Simulation summary

At the DFT (r2SCAN) level, BaBi2S4 [Cmcm, orthorhombic] (remark: doubtful) shows a hole mass (harmonic mean over directions) of 0.448 m_e. According to DFT (PBEsol), Sc2Te [I4/mmm, tetragonal] (-1.5% biaxial strain in the (001) plane) has a density of states within about 0.2 eV of the Fermi level of 0.868 states/eV per atom, an energy relative to the unstrained cell of 4.199 meV/atom and a mean in-plane stress, positive in tension of -2.205 GPa. At the SevenNet-0 (machine-learned potential) level, ScZrS [P4/nmm, tetragonal] shows a bulk modulus of 95 GPa. According to DFT (PBEsol), MgHgSn2P4 [I-4] has a formation energy of -0.15 eV per atom. At the DFT (LDA) level, ZrAuAl [F-43m] shows a volume of 19.9 Å³ per atom. According to DFT (LDA), TaPd [P4/nmm, tetragonal] has a volume of 15.7 Å³ per atom. At the HSE03 level, La2AuZn3 [Pmm2, orthorhombic] shows a volume of 23.6 Å³ per atom. According to r2SCAN+SOC, PbS2 [I4/mcm] (+2.4% uniaxial strain along [100]) has a volume of 23.9 Å³ per atom. According to hybrid DFT (HSE06), Al5P3Sb2 [R3m] (-4.5% biaxial strain in the (10-10) plane) (remark: doubtful: the gap is so narrow that the bands may be crossed or inverted) has a computed band gap of 0.11 eV. At the DFT (PBEsol) level, AlGa3Se6 [Cm, monoclinic] (remark: doubtful) shows an electron effective mass of 0.20 electron masses. According to DFT (PBEsol), KGaH [R-3m, rhombohedral] has a lowest optical phonon at the zone centre (negative if imaginary) of 114.2 cm⁻¹. At the MACE-MPA-0 (machine-learned potential) level, Pt4NiAu [P4/mmm, tetragonal] shows a lowest optical phonon at the zone centre (negative if imaginary) of 49.09 cm⁻¹.